Calculations on an F atom (bonded to W, and to Al of the surface; F-W 2.05 Å, F-surface Al 1.89 Å; one of 2 alike) of intact adsorbed WF6 on clean RuAl(110) slab (1.00 nm⁻² coverage) with r²SCAN ΔSCF on r²SCAN+rVV10 geometries (remark: its lab check passed, but had no case like this; partly dissociated, with a bond stretched by over 18%; at best metastable, as a reacted form is lower) yield a F 1s binding energy (referenced to the Fermi level, calibrated to one measured line) of 685.05 eV.
With PBEsol ΔSCF on r²SCAN+rVV10 geometries, we obtain for an F atom (bonded to Cl; accepting an H bond from N; one of 3 alike) of intact adsorbed ClF3 on β-Si3N4(0001) with 6.0 NH2 and 6.0 NH per nm² (coverage 0.67 per nm²) (remark: its lab check passed, but had no case like this; at best metastable, as a reacted form is lower; less sure, as electrons probably drifted into a level that the hole pulls down) a F 1s binding energy (referenced to the vacuum level of the adsorbate-free surface, calibrated to one measured line) of 688.07 eV.
Calculations on an F atom (bonded to 3 Ru of the surface; one of 3 alike) of reacted SF6 (split into F3S (on Ru) and 3 × F (on Ru)) on clean Ru(0001) (0.99 nm⁻² coverage) with r²SCAN ΔSCF on r²SCAN+rVV10 geometries (remark: its lab check passed, but had no case like this; other products may be lower) yield a F 1s binding energy (referenced to the Fermi level, calibrated to one measured line) of 683.14 eV.
Calculations on an F atom (bonded to C; one of 6 alike) of intact adsorbed hexafluoroacetylacetone (enol) on clean NiAl(110) slab (1.08 nm⁻² coverage) with RPBE ΔSCF on r²SCAN+rVV10 geometries (remark: its lab check passed, but had no case like this) yield a F 1s binding energy (referenced to the Fermi level, calibrated to one measured line) of 687.46 eV.